formula & theory & remark & electronic energy of reaction [eV] & Gibbs free energy change at 200 °C for gaseous reactants and products each at 1 bar [eV] & Gibbs free energy change at 300 °C for gaseous reactants and products each at 1 bar [eV] & Gibbs free energy change at 400 °C for gaseous reactants and products each at 1 bar [eV] \\
\hline
reaction Mo(N(CH3)2)4(g) + 16/3 O3(g) → Mo(s) + 8 CO2(g) + 12 H2(g) + 2 N2(g) & r2SCAN+rVV10//rev-vdW-DF2 & this method missed its lab check, putting depositions too far uphill & -37.03 & -48.57 & -50.52 & -52.49 \\